Calculated properties

* a-SiO2 with 4.1 surface OH sites per nm², band of the Si-O stretch of O bonded to Hf and Si (mixed with the Hf-O stretch of O bonded to Hf and Si; one mode per cell) at the reacting site before the step O-H* + O-HfI3* → (O)2HfI2* + HI (earlier: HfI4 binds at O-H and loses I as HI), 1.5 nm² cell: rev-vdW-DF2 (remark: such values missed their lab check in r2SCAN+rVV10; one small patch, and a learned potential made the glass) ω_harm 1035 cm-1
* clean Ru(0001) surface, band of the antisymmetric stretch of H bonded to B and Ru (the higher in wavenumber of 2 such; one mode per cell) at the reacting site after the step BH3 → BH2* + H*, 1.0 nm² cell: r²SCAN+rVV10 (remark: such values missed their lab check in r2SCAN+rVV10; the product may have lower forms) ω_harm 1157 cm-1, harmonic vibrational frequency upon H-to-D isotopic substitution 836 cm-1
* fluorinated MgO(111), with 13.1 bridging F per nm², band of the antisymmetric Mg-F stretch of F bonded to three Mg (mixed with the Mg-F stretch of F bonded to three Mg; motion of the slab's own bonds; 15 modes per cell), 0.9 nm² cell: r²SCAN+rVV10 (remark: such values missed their lab check in r2SCAN+rVV10) intensity-weighted average harmonic wavenumber 414 cm-1
* β-Si3N4(0001) with 6.0 NH2 and 6.0 NH per nm², band of the symmetric Si-O stretch of O bonded to C and Si (mixed with the motion of the slab's own bonds; the lower in wavenumber of 2 such; one mode per cell) at the reacting site after the step N-H* + Si(nPr)(OMe)3 → N-Si(nPr)(OMe)2* + MeOH, 1.5 nm² cell: GGA-PBEsol (remark: such values missed their lab check in r2SCAN+rVV10; the product may have lower forms; less sure, as it couples to atoms that were held) ω_harm 645 cm-1
* α-quartz GeO2, H_i, charge +1, C1 symmetry, local vibrational mode: the highest of 3, mainly a stretch of O-H: r²SCAN (remark: rough, as the stretch pulls hard on its neighbours) harmonic vibrational wavenumber 3266 cm-1, harmonic LVM frequency ω after D-for-H substitution at the defect 2382 cm-1, harmonic vibrational frequency with ¹⁸O substituted for ¹⁶O at an O site 0.99 Å from the defect H atom 3255 cm-1
* zircon-type ZrSiO4, nearest-neighbor V_O–H_i pair, charge -2, C1 symmetry, local vibrational mode: the only one, mainly a stretch of Zr-H: r²SCAN harmonic vibrational wavenumber 1659 cm-1, vibrational wavenumber in the harmonic approximation using a cell with 96 sites and a single k point 1673 cm-1, harmonic LVM frequency ω after D-for-H substitution at the defect 1183 cm-1
* α-Ge, nearest-neighbor In_Ge–P_Ge pair, at the measured lattice, charge 0, C3v symmetry, local vibrational mode: the highest of 2, 2-fold degenerate: HSE vibrational wavenumber in the harmonic approximation using a cell with 64 sites and a single k point 358 cm-1
* sinoite (Si2N2O), B_Si, charge +1, C1 symmetry, local vibrational mode: the 2nd highest of 3, mostly of atoms other than the defect's B, in a phonon gap: PBEsol at r²SCAN's lattice (remark: its lab check passed, but had no case like this) harmonic vibrational wavenumber 847 cm-1
* 2H-WS2, nearest-neighbor V_W–H_i pair, 2H polytype, at the measured lattice, charge -1, Cs symmetry, local vibrational mode: the 3rd highest of 3, a bend or wag of H across its bond to S: GGA-PBEsol (remark: the ground state's spin is unsure) harmonic vibrational wavenumber 633 cm-1
* p(2×2) buckled-dimer reconstruction of clean Si(100), band of the Hf-Cl stretch of Cl bonded to Hf (the higher in wavenumber of 2 such; one mode per cell) at the reacting site before the step HfCl3* → HfCl2* + Cl* (earlier: HfCl4 dissociates at its bond to Cl), 1.2 nm² cell: GGA-PBEsol ω_harm 389 cm-1
* bare Ir(111), band of the Ir-H stretch of IrH bonded to 9 Ir and Si (one mode per cell) at the reacting site before the step SiH3* → SiH2* + H* (earlier: SiH4 dissociates at its bond to H), 1.0 nm² cell: rev-vdW-DF2 (remark: such values missed their lab check in r2SCAN+rVV10; one H had left the Si atom beforehand, which the equation doesn't show) ω_harm 2060 cm-1
* wurtzite GaN, nearest-neighbor B_Ga–Fe_Ga pair, charge 0, C1 symmetry, local vibrational mode: the highest of 7: PBEsol at r²SCAN's lattice (remark: may lie within the host's longitudinal optical band) harmonic vibrational wavenumber 746 cm-1
* hydroxylated m-HfO2(-111) (2.3 terminal OH and 2.3 μ-OH per nm²), band of the O-H stretch of OH bonded to Hf and Zr (one mode per cell) at the reacting site after the step O-H* + ZrCl4 → O-ZrCl3* + HCl, 1.3 nm² cell: r²SCAN+rVV10 (remark: such values missed their lab check in r2SCAN+rVV10; the product may have lower forms) ω_harm 3779 cm-1, anharmonic wavenumber estimated from a Morse potential 3590 cm-1, harmonic vibrational frequency upon H-to-D isotopic substitution 2750 cm-1
* zinc-blende InP, nearest-neighbor O_P–P_In pair, charge +1, C3v symmetry, local vibrational mode: the highest of 7 found about its light atoms, 2-fold degenerate: r²SCAN (remark: further local modes may be missing) harmonic vibrational wavenumber 433 cm-1, vibrational wavenumber in the harmonic approximation using a cell with 64 sites and a single k point 433 cm-1, harmonic wavenumber after ¹⁶O → ¹⁸O isotopic substitution of the defect's oxygen 410 cm-1
* (0001)-oriented α-Al2O3 with a hydroxylated surface (15.3 bridging OH sites/nm²), band of the bend of OH bonded to two Al (mixed with the Mo-F stretch of F bonded to Mo; the 4th highest in wavenumber of 4 such; one mode per cell) at the reacting site after the step O-H* + MoF6 → O-MoF5* + HF, 1.4 nm² cell: rev-vdW-DF2 (remark: such values missed their lab check in r2SCAN+rVV10; the product may have lower forms; less sure, as it couples to atoms that were held) ω_harm 708 cm-1
* bare Al(111), band of the C-C stretch of CH bonded to two C (mixed with the bend of CH bonded to Al and two C; bend of CH bonded to two C and Ru; the 4th highest in wavenumber of 4 such; one mode per cell) at the reacting site after the step RuCp2 → Ru(C5H5)* + C5H5*, 1.1 nm² cell: r²SCAN+rVV10 (remark: such values missed their lab check in r2SCAN+rVV10; the product may have lower forms) ω_harm 1025 cm-1, harmonic vibrational frequency upon H-to-D isotopic substitution 784 cm-1
* amorphous InGaZnO4 with 6.9 OH per nm², band of the Ga-O stretch of OH bonded to Ga (one mode per cell) at the reacting site after the step O-SiH2(NEt2)* + H2O → O-SiH2(OH)* + HNEt2 (earlier: SiH2(NEt2)2 binds at O-H and loses NEt2 as HNEt2), 1.2 nm² cell: r²SCAN+rVV10 (remark: such values missed their lab check in r2SCAN+rVV10; one small patch, and a learned potential made the glass; the product may have lower forms) ω_harm 610 cm-1, harmonic vibrational frequency upon H-to-D isotopic substitution 577 cm-1
* hexagonal La2O3 (#164), nearest-neighbor Y_La–O_i pair, charge -2, at a 4-fold site of O, C1 symmetry, local vibrational mode: the only one, mostly of atoms other than the defect's O: r²SCAN (remark: its lab check passed, but had no case like this; the structure may be metastable in r2SCAN) harmonic vibrational wavenumber 585 cm-1, harmonic wavenumber after ¹⁶O → ¹⁸O isotopic substitution of the defect's oxygen 584 cm-1, harmonic LVM frequency (¹⁸O instead of ¹⁶O on one atom 2.72 Å away from the defect oxygen) 571 cm-1
* zircon-type HfSiO4, nearest-neighbor B_Si–La_Hf pair, charge -1, Cs symmetry, local vibrational mode: the highest of 2, in a phonon gap: RPBE at r²SCAN's lattice (remark: its lab check passed, but had no case like this) harmonic vibrational wavenumber 772 cm-1
* zinc-blende GaAs (F-43m), Be on Ga's site next to Se on As's site, charge 0, C3v symmetry, local vibrational mode: the highest of 2, 2-fold degenerate: HSE06 at r²SCAN's lattice vibrational wavenumber in the harmonic approximation using a cell with 64 sites and a single k point 498 cm-1
* cubic diamond (C), nearest-neighbor B_C–Mg_C pair, charge 0, Cs but nearly C3v symmetry, local vibrational mode: the highest of 2, mainly a stretch of C-B: r²SCAN harmonic vibrational wavenumber 1400 cm-1, ω_harm (defect B: ¹¹B → ¹⁰B) 1424 cm-1, harmonic wavenumber for ¹²C → ¹³C isotopic substitution at a site 1.51 Å from the B atom of the defect 1386 cm-1
* 4H-SiC, nearest-neighbor B_Si–Sc_Si pair, 4H polytype, charge -1, Cs symmetry, local vibrational mode: the highest of 4, in a phonon gap: PBEsol at r²SCAN's lattice (remark: its lab check passed, but had no case like this) harmonic vibrational wavenumber 716 cm-1
* clean Rh(111) surface, band of the wag of CH2 bonded to C and Rh (mixed with the rock of CH3 bonded to C; one mode per cell) at the reacting site after the step ZnEt2 → ZnEt* + Et*, 1.0 nm² cell: GGA-PBEsol (remark: such values missed their lab check in r2SCAN+rVV10; the product may have lower forms) ω_harm 1037 cm-1
* bare wurtzite ZnO(10-10), band of the symmetric Mo-O stretch of O bonded to Mo and three Zn (mixed with the Zn-O stretch of O bonded to Mo and three Zn; one mode per cell) at the reacting site after the step MoO2Cl2 → MoO2Cl* + Cl*, 1.3 nm² cell: rev-vdW-DF2 (remark: such values missed their lab check in r2SCAN+rVV10; the product may have lower forms) ω_harm 573 cm-1